First-principles data

r2SCAN+rVV10 run on K3AsBr6 [P21/c, No. 14] finished: K 3p orbital occupancy per atom = 6.0, occupied K 3p band centre relative to the VBM = -12.13 eV, As 4s orbital occupancy per atom = 2.0, occupied As 4s band centre relative to the VBM = -9.16 eV, As 4p orbital occupancy per atom = 2.4, Br 4p orbital occupancy per atom = 5.5
r2SCAN+rVV10 run on intermetallic K4HgBi2 [R-3m, No. 166] finished: Bi 6p orbital occupancy per atom = 4.5, occupied Bi 6p band centre relative to the VBM = -0.74 eV
r2SCAN+U run on Cu3GeBr2F6 [C2/m, No. 12] finished: Br 4p orbital occupancy per atom = 5.4, occupied Br 4p band center relative to the Fermi level = -3.23 eV, F 2p orbital occupancy per atom = 5.6, occupied F 2p band center relative to the Fermi level = -4.91 eV
DFT (r2SCAN) run on intermetallic Ca2Pt [Fm-3m, No. 225] finished: Pt 5d orbital occupancy per atom = 9.6, occupied Pt 5d band center relative to the Fermi level = -3.09 eV